Task: estimate the LAK on r2SCAN geometries result for an O atom (bonded to 2 Ga and 1 Zn; 3.57 Å from the defect) at an O vacancy holding two H (charge +2; as one H on metal and a hydroxyl; the missing O was bonded to 1 Ga and 3 Zn; nearest metals Zn at 1.8 Å, Zn at 1.9 Å, Zn at 2.7 Å, Ga at 3.1 Å and In at 3.4 Å) in amorphous InGaZnO4 (remark: such values missed their lab check; a learned potential made the glass).
Answer: ¹⁷O NMR quadrupolar coupling parameter C_Q 3.51 MHz